- tetragonal Ba2Sb (space group I4/mmm, tetragonal): HSE calculated E_gap 0.00 eV
- tetragonal MgCd2TeS2 (space group I-4m2, tetragonal): r²SCAN calculated E_gap 1.42 eV
- Na2B3O (space group Cmmm): HSE calculated E_gap 0.47 eV
- rhombohedral ThNH (space group R-3m, rhombohedral): r²SCANh calculated E_gap 2.67 eV
- rhombohedral Bi2SnTe4 (space group R-3m, rhombohedral): HSE calculated E_gap 0.86 eV
- tetragonal PbMgSiTe4 (space group I-4, tetragonal): r²SCAN+rVV10 calculated E_gap 0.99 eV
- orthorhombic TlTaB2O6 (space group Pmn2_1, orthorhombic): HSE calculated E_gap 5.09 eV
- rhombohedral Be4In3Al5S16 (space group R-3m, rhombohedral): DD-RSH-CAM with spin-orbit coupling calculated E_gap 2.76 eV